First-principles data

compound & symmetry & system & functional & result \\
\hline
Cd2TaN3 & No. 36 & - & PET-OMAD-S (machine-learned potential) & Debye temperature Θ_D from the average sound velocity 292.7 K \\
Li2Au2SeS & No. 12 & 2 + 2 superlattice & rSCAN & average electron effective mass 0.44 m₀ \\
Ba2Ca2Mg3Cd & No. 69 & 1 + 1 superlattice & PET-OMat-S (machine-learned potential) & bulk modulus 20 GPa \\
LaPtGaN & No. 129 & - & PBEsol & formation energy -1.1 eV/atom \\